Computed values

Formula, Symmetry, System, Theory, Remark, Substitution energy [eV]
cubic Co2 Hf1, Fd-3m, "Fe_Co, 1 in 16", SevenNet-l3i5 (machine-learned potential), -, 0.01
stannite-type Cu2HgSiTe4, -, "B_Si, 1 in 4", AM05, doubtful: it includes the strain energy of another functional's geometry, 1.02
rhombohedral Cd1 S1 Se1 Zn1, R3m, "Al_Zn (next to 4 S), 1 in 8", SevenNet-l3i5+D3(BJ) (machine-learned potential), -, -0.41
4H-SiC, -, "P_Si (site 1 of 2), 1 in 16", r2SCAN+D3(BJ), doubtful: it includes the strain energy of another functional's geometry, 2.32
trigonal Mo1 Se2 Ta1 Te2, P3m1, "In_Mo, 1 in 4", rev-vdW-DF2, -, 3.02
trigonal Nb1 S4 Sb1, P3m1, "Ti_Nb, 1 in 4", SevenNet-l3i5 (machine-learned potential), doubtful: it includes the strain energy of another functional's geometry, -1.04
trigonal ordered WS1.5Se0.5, P3m1, "As_S (site 3 of 3), 1 in 12", r2SCAN+D3(BJ)-ATM, -, 2.12
rhombohedral Al1 Ni1, R-3m, "Au_Ni, under +1.6% of biaxial strain in the (0001) plane ({111} on the underlying cubic axes), 1 in 16", SevenNet-l3i5 (machine-learned potential), -, 0.48
monoclinic Ge1 N4 Si2, P21/m, "C_N (site 2 of 4), 1 in 16", PBE, -, 3.31
orthorhombic Al2 Ga1 In1 Sb4, P222, "Cd_Al (6-fold site), 1 in 8", MACE-MPA-0 (machine-learned potential), -, -0.14
monoclinic Hf2 S1 Se1 Te2, Cm, "I_S (site 2 of 2), 1 in 4", optB88-vdW, doubtful: it includes the strain energy of another functional's geometry, 1.17
trigonal Mo1 S3 Se1 W1, P3m1, "Bi_W, 1 in 4", r2SCAN+D3(BJ), -, 6.00
rhombohedral ordered Ge0.125Si0.875, R3, "N_Ge, 1 in 4", PBEsol, -, 0.13
monoclinic Al3 In1 O8 Zn2, Cm, "Li_Zn (site 2 of 2), 1 in 4", r2SCAN+D3(BJ)-ATM, doubtful: it includes the strain energy of another functional's geometry, 0.91
rock-salt ScS, Fm-3m, "N substituting for S, 1 in 16", r2SCAN, -, 0.45
tetragonal Ni1 Si2 Ti1, P4/mmm, "Sc_Ti, 1 in 8", PET-OMat-S (machine-learned potential), -, 0.17